Computed values

formula	symmetry	method	min. optical phonon freq. at Γ (imag. as negative) [cm⁻¹]
SrCaO2	P-3m1	MACE-MPA-0 (machine-learned potential)	70.96
TiNi₆Ge	P4/mmm, No. 123	DFT (PBEsol)	149.0
Co₄PtCu	P6̄, No. 174	PET-OMat-S (machine-learned potential)	131.2
C₁₃H₆F₄O₄Se	P2₁2₁2₁, No. 19	rVV10	11.83
TaZnGa₂	P4/mmm, No. 123	MACE-MPA-0 (machine-learned potential)	111.7
AgHg2InS4	Pmn21	DFT (PBEsol)	23.30
ZrMoSi₂C₄	P3m1, No. 156	DFT (PBEsol)	56.90
Li₂InGaSe₄	I4̄2m, No. 121	r2SCAN meta-GGA	57.52
Mn6FeAlO2	Fm-3m	PET-OMat-S (machine-learned potential)	47.45
Zr₂CoPtCu₂Sn₂	P4̄m2, No. 115	DFT (PBEsol)	25.08
Zn₈In	I4/mmm, No. 139	PET-OMat-S (machine-learned potential)	35.51
WCo₇	I4/mmm, No. 139	PET-OMat-S (machine-learned potential)	130.9
HgTlAsSe	R3m, No. 160	DFT (PBEsol)	23.64
Li₂TeBr₆	R3̄, No. 148	MACE-MPA-0+D3(BJ) (machine-learned potential)	67.94
NICl6	P-421m	SevenNet-l3i5+D3(BJ) (machine-learned potential)	-66.98
TiMoPd4	C2/m	r2SCAN meta-GGA	111.0